wurtzite CoO(0001) with 5.7 bridging OH per nm² (a model of cobalt's native oxide), reaction O-H* + Hf(NMe2)4 → O-Hf(NMe2)3* + HNMe2 (Hf(NMe2)4 = tetrakis(dimethylamido)hafnium) at a full inhibitor layer of butylphosphonic acid (bound by BuPO3H2 → PC4H10O3* + H*; 2.8 per nm²), 1.40 nm² cell by optB88-vdW//r2SCAN+rVV10 (remark: not checked against measurements; a product has no bond to the surface, and might desorb; a surface atom is drawn up, over an unknown barrier; other bonds change too; this method nearly closes the oxide's gap) -> reaction energy before product desorption, relative to the separated reactants -2.49 eV, ΔEr for non-interacting reactants going to non-interacting products -1.77 eV
bare W(110), reaction [C6H6N]* + ZrCl4 → Cl* + [C6H6N]ZrCl3* at a full inhibitor layer of aniline (bound by aniline → C6H6N* + ½ H2; 2.7 per nm²), 1.48 nm² cell by r2SCAN+rVV10 (remark: not checked against measurements) -> reaction energy before product desorption, relative to the separated reactants -1.37 eV
bare TiN(100) surface, reaction [CHO2]* + Mo(CO)6 → [CHO2]Mo(CO)5* + CO at a full inhibitor layer of HCOOH (bound by HCOOH → CHO2* + ½ H2; 5.6 per nm²), lateral cell area: 1.78 nm² by optB88-vdW//r2SCAN+rVV10 (remark: not checked against measurements) -> reaction energy before product desorption, relative to the separated reactants 0.68 eV, ΔEr for non-interacting reactants going to non-interacting products 0.95 eV
clean WC(0001) (W-terminated), reaction RuCp2 → C10H9Ru* + H* (by C-H scission; RuCp2 = bis(cyclopentadienyl)ruthenium), lateral cell area: 0.88 nm² by rev-vdW-DF2//r2SCAN+rVV10 (remark: not checked against measurements) -> E(adsorbed products) − E(separated reactants), with the surface annealed -3.21 eV